Calculated properties

According to DFT-PBEsol, neutral interstitial C (C_i) in tetragonal MgTi2Pt2 (space group P4/mbm, tetragonal) (30-atom simulation cell, with respect to the elemental phases) has a formation energy E_f of 0.43 eV. According to DFT (LDA), a neutral Au-site vacancy (V_Au) in tetragonal YRhAu2 (space group P4/mmm, tetragonal) (32-atom simulation cell, with respect to the elemental phases) (remark: doubtful: it includes the strain energy of another functional's geometry) has a formation energy E_f of 1.91 eV. At the DFT-HSE06 level, a neutral S interstitial in Mo3S3I (space group R-3) (28-atom cell, from the pure elements) (remark: doubtful: it includes the strain energy of another functional's geometry) shows a formation energy E_f of 1.78 eV. According to DFT-HSE06, a neutral Ir interstitial in Ir2Al3 (space group P-3m1) (45-atom cell, Al-rich) (remark: doubtful: it includes the strain energy of another functional's geometry) has a formation energy E_f of -0.67 eV. According to SevenNet-0 (machine-learned potential), the neutral Ge self-interstitial (Ge_i) in triclinic La6Ge2AsTe3 (space group P-1, triclinic) (36-atom simulation cell, with respect to the elemental phases) has a formation energy E_f of 0.84 eV. At the DFT-r2SCAN level, a neutral Pd-on-Y antisite in Y2PdAg (space group P4/mmm) (32-atom cell, from the pure elements) shows a formation energy E_f of 0.27 eV. According to AM05, a neutral Cd-on-Zn antisite (site 2 of 2) in CdHgZn2S4 (space group Pm) (32-atom cell, from the pure elements) (remark: doubtful: it includes the strain energy of another functional's geometry) has a formation energy E_f of 0.05 eV. According to PET-OMAD-S (machine-learned potential), a neutral Ti-on-Sn antisite (site 1 of 2) in TiSn2PtSe8 (space group P1) (24-atom cell, from the pure elements) (remark: doubtful: it includes the strain energy of another functional's geometry) has a formation energy E_f of -1.30 eV. At the DFT (LDA) level, a neutral Si-site vacancy (V_Si) (site 6 of 6) in monoclinic ordered Sn0.5Si1.5GeC (space group Pm, monoclinic) (32-atom simulation cell, with respect to the elemental phases) (remark: doubtful: it includes the strain energy of another functional's geometry) shows a formation energy E_f of 2.89 eV. According to DFT-HSE06, neutral interstitial B (B_i) in rhombohedral Sc2NO (space group R-3m, rhombohedral) (28-atom simulation cell, with respect to the elemental phases) (remark: doubtful: it includes the strain energy of another functional's geometry) has a formation energy E_f of 3.16 eV. At the r2SCAN+D3(BJ)-ATM level, a neutral S antisite on the Te site (S_Te) (site 2 of 3) in trigonal ordered NbWS2.5Te1.5 (space group P3m1, trigonal) (36-atom simulation cell, with respect to the elemental phases) shows a formation energy E_f of -1.53 eV. According to SevenNet-0 (machine-learned potential), a neutral Ba interstitial in Ba2Rh (space group P42/mnm) (24-atom cell, Ba-rich) has a formation energy E_f of 0.01 eV.